According to r2SCAN, O_i in tetragonal CTiV (No. 122) has a binding energy of a single interstitial O atom of 4.31 eV, a volume change on inserting one O atom of 0.4 Å^3 and a Δμ_tot of the cell upon incorporation of a single O atom of 0.00 μB.

At the r2SCAN level, the (112) surface of NaAg15Al16Te8Se24 (P1) shows a surface energy σ of 0.4 J m⁻².

According to r2SCAN, orthorhombic Tb2Tl (No. 59) has an elongation ratio of the Wulff shape of 1.17, a flatness of the Wulff construction of 1.01, a proportion of the equilibrium particle surface occupied by the dominant facet type of 34 %, a weighted surface energy γ̄ (Wulff shape) of 1.02 J m⁻², a particle sphericity from the Wulff construction of 0.94 and a proportion of the equilibrium crystal habit covered by {0001} faces of 0.0 %.

At the RPBE level, the (111) surface of L12 YPd3 (Pm-3m) shows a RPBE E_ads(O2, molecular) of -1.55 eV.

At the r2SCAN level, LaIrIn2 (Cmcm) shows a formation energy of -0.7 eV per atom.

At the PBEsol level, the (012) surface plane of orthorhombic Au3Yb (No. 59) shows a surface energy σ of 1.1 J m⁻².

According to PBEsol, V_C⁰ in rhombohedral C2NbU (No. 166) has a vacancy-induced change in total magnetic moment of 0.00 μB.

At the r2SCAN level, rhombohedral Co2FeSc (No. 166) shows a volume per atom of 14 Å3/atom.

At the RPBE level, the (0001) surface plane of rhombohedral Th2Zn17 (No. 166) shows a hydrogen adsorption energy calculated with the RPBE functional of -0.11 eV, a sulfur adsorption energy calculated with the RPBE functional of -2.25 eV and a ΔE_H* − ΔE_S* (RPBE) of 2.14 eV.

According to an optimally tuned hybrid (PBE-based, with a spin-orbit correction), trigonal As2SrZn2 (No. 164) has a computed direct–fundamental bandgap difference (optimally tuned hybrid functional) of 0.00 eV.

At the r2SCAN level, Li_i in monoclinic Ga2S3 (remark: may include the filling of a band) shows a binding energy of a single interstitial Li atom of 0.58 eV and a single-Li insertion potential of 0.58 V.

At the r2SCAN+D4 level, monoclinic AlBi2BrS4 (No. 6) shows a density ρ of 4.73 g/cc and an E_hull (compound itself excluded from the hull) of 105 meV/atom.